ZrHfSi2 (space group P21/m)
functional: DFT-r2SCAN
remark: doubtful: it includes the strain energy of another functional's geometry
formation energy per atom: -0.92 eV/atom

rutile SnO2
functional: DFT-PBEsol
formation energy per atom: -1.74 eV/atom
measured: formation enthalpy -138.8 kcal/mol (rutile)

Ge2NBr, 2D sheet
functional: DFT-PBE
formation energy per atom: -0.06 eV/atom

V2TaC3 (space group Immm)
functional: DFT-PBEsol
remark: doubtful: it includes the strain energy of another functional's geometry
formation energy per atom: -0.50 eV/atom

ordered GaSe0.5S0.5 (space group C2/m), 2D sheet, 1 layer thick
functional: PBE+D3(BJ)
formation energy per atom: -0.59 eV/atom

HfWO4 (space group P4/mmm)
functional: DFT-PBEsol
formation energy per atom: -2.51 eV/atom

PtSnMoSe6 (space group R3), sheet, 1 layer
functional: DFT (LDA)
remark: doubtful: it includes the strain energy of another functional's geometry
formation energy per atom: -0.24 eV/atom

Pb3C2Ge (space group P3m1)
functional: PET-OMAD-S (machine-learned potential)
formation energy per atom: 1.20 eV/atom